According to r²SCAN+rVV10, RbCd4As2P [R-3m] has a Re(ε) at 633 nm of 9.3 and an imaginary permittivity ε″ at 633 nm of 7.1. According to r²SCAN, BaRhIn6 [P4/mmm] has a Re(ε) at 633 nm of -3.3 and an imaginary permittivity ε″ at 633 nm of 21. At the r²SCAN level, Hf3PtCu2 [P-3m1] shows a Re(ε) at 633 nm of -5.0 and an imaginary permittivity ε″ at 633 nm of 14. At the r²SCAN level, SrCuZn2Ga [Imm2] shows a Re(ε) at 633 nm of -15 and an imaginary permittivity ε″ at 633 nm of 20. According to r²SCAN, LaPd2P [Cmcm] has a Re(ε) at 633 nm of 2.5 and an imaginary permittivity ε″ at 633 nm of 10. According to r²SCAN, La3Ga2Si2 [C2/m] has a Re(ε) at 633 nm of 4.4 and an imaginary permittivity ε″ at 633 nm of 19. At the r²SCAN+rVV10 level, MgSn3Se4 [R-3m] shows a Re(ε) at 633 nm of 27 and an imaginary permittivity ε″ at 633 nm of 22. At the r²SCAN level, Ni3Rh2 [I4/mmm] shows a Re(ε) at 633 nm of -21 and an imaginary permittivity ε″ at 633 nm of 28. According to r²SCAN, Ca4Mg3Zn2 [C2/m] has a Re(ε) at 633 nm of -13 and an imaginary permittivity ε″ at 633 nm of 9.5. At the r²SCAN level, Mg13Al16 [I-43m] shows a Re(ε) at 633 nm of -43 and an imaginary permittivity ε″ at 633 nm of 29. At the r²SCAN level, TaFeNiIr [Pmmm] shows a Re(ε) at 633 nm of 21 and an imaginary permittivity ε″ at 633 nm of 39. At the r²SCAN level, Mg8Ni2Rh [C2/m] shows a Re(ε) at 633 nm of -3.8 and an imaginary permittivity ε″ at 633 nm of 17. According to r²SCAN, TiMo2NiP4 [P-3m1] has a Re(ε) at 633 nm of 9.9 and an imaginary permittivity ε″ at 633 nm of 17. According to r²SCAN, Fe3Co [Cmme] has a Re(ε) at 633 nm of -2.7 and an imaginary permittivity ε″ at 633 nm of 18. At the r²SCAN level, KMo3S3 [P63/m] shows a Re(ε) at 633 nm of 13 and an imaginary permittivity ε″ at 633 nm of 3.5. At the r²SCAN level, Hf6Al2N [Fm-3m] shows a Re(ε) at 633 nm of -1.7 and an imaginary permittivity ε″ at 633 nm of 18. According to r²SCAN, Pt2Zn3 [Fdd2] has a Re(ε) at 633 nm of -3.7 and an imaginary permittivity ε″ at 633 nm of 16. At the r²SCAN level, LaRhPdSn2 [P4/nmm] shows a Re(ε) at 633 nm of -3.9 and an imaginary permittivity ε″ at 633 nm of 17. According to r²SCAN, Y8NSe3S3 [R-3m] has a Re(ε) at 633 nm of -5.5 and an imaginary permittivity ε″ at 633 nm of 10. At the r²SCAN level, MnFeIr2 [P4/mmm] shows a Re(ε) at 633 nm of 15 and an imaginary permittivity ε″ at 633 nm of 49. According to r²SCAN, Ti2NiGa3 [Pmm2] has a Re(ε) at 633 nm of 3.5 and an imaginary permittivity ε″ at 633 nm of 17. At the r²SCAN level, ZrTaAlC [P-6m2] shows a Re(ε) at 633 nm of 4.7 and an imaginary permittivity ε″ at 633 nm of 15. According to r²SCAN, LaIrIn4 [Pmma] has a Re(ε) at 633 nm of 3.1 and an imaginary permittivity ε″ at 633 nm of 30. At the r²SCAN level, Zr5N6 [C2/m] shows a Re(ε) at 633 nm of 1.4 and an imaginary permittivity ε″ at 633 nm of 2.0.